First-principles data

formula & space group & method & total magnetic moment per atom [Bohr magnetons per atom] \\
\hline
diamond cubic Si & - & HSE06 & 0.0 \\
La2Sc2O5 & Pnma & r2SCAN & 0.0 \\